Computed values

Y₃TiO₆ (P6̄2m), +2% biaxial strain in the (0001) plane, other dimensions held by r²SCAN+rVV10 -> net magnetic moment μ 0.1 μB per atom
B2 CoFe, +1% uniaxial strain along [111] by r²SCAN -> net magnetic moment μ 2.4 μB per atom; vs experiment: unstrained CoFe (ordered CsCl type, Pm-3m): saturation moment per atom = 2.5 μB (298 K, atomically ordered, approximate value)
Cs₂MnSnTe₄ (Fddd), +2.4% uniaxial strain along [010] by BLYP -> net magnetic moment μ 0.6 μB per atom
MoReS₂Se₂ (P6̄m2) by PBE -> net magnetic moment μ 0.1 μB per atom